Computed values

Crystal, Space group, Functional, Absorption of a small sphere in water (400 to 700 nm) [μm²/μm³], Absorption of a small sphere in water (700 to 1350 nm) [μm²/μm³]
Sc6CuGa5, Cmmm, r²SCAN, 14, 3.5
Sc2MgIr4In, P4/mmm, r²SCAN, 19, 4.3
RhPt2, Cmcm, r²SCAN, 9.3, 2.0
Sr2Pd4SnBi3, P-4m2, r2SCAN+rVV10, 29, 6.1
BaCu3S3, Pm-3n, r²SCAN, 2.5, 18
Mg2Zn3, Cmce, r²SCAN, 8.1, 2.5
SrTiIr, P4/nmm, r²SCAN, 18, 5.8
SnSbSe4, P2/m, r2SCAN+rVV10, 6.0, 4.3
TiMnGa2, P4/mmm, r²SCAN, 15, 6.5
Ba2MgPt2, Ibam, r²SCAN, 18, 9.5
Pt2InS3, P-3m1, r²SCAN, 14, 9.9
Mg3Ir2In3, P-62m, r²SCAN, 16, 3.0
V3Sn, Cmcm, r²SCAN, 11, 4.2
HfFeSi2, Pnma, r²SCAN, 9.7, 2.4
LaAg, Pnma, r²SCAN, 27, 5.1
BaFe2Ga9, P6/mmm, r²SCAN, 9.0, 2.8
PtAg4Au3, C2/m, r²SCAN, 28, 3.4
Mg4PtSn3, P4/mmm, r²SCAN, 14, 1.4
CaSc2Zr3N6, C2/m, r²SCAN, 8.5, 34
TiPdAu4, C2/m, r²SCAN, 12, 3.8
Hf2BN, Cmcm, r²SCAN, 18, 5.2
Sr4CaMg5, P4/mmm, r²SCAN, 35, 9.7
AgGa2Al3, C2/m, r²SCAN, 4.5, 1.3
NbMn2B4, Immm, r²SCAN, 14, 4.4
CaMgAu5, I-4m2, r²SCAN, 26, 4.1
Ir6Zn5Ga, Immm, r²SCAN, 21, 5.8
Y2PS, R-3m, r²SCAN, 8.5, 33
NiAgSn6, R-3, r²SCAN, 7.9, 1.9
Hf2AlN MAX phase, P63/mmc, r²SCAN, 12, 6.0
Sr2LaSi4, Immm, r²SCAN, 15, 9.0
La2Pd3CuSi4, P-4m2, r²SCAN, 22, 7.4
Sn2TeSe2, Immm, r2SCAN+rVV10, 13, 6.7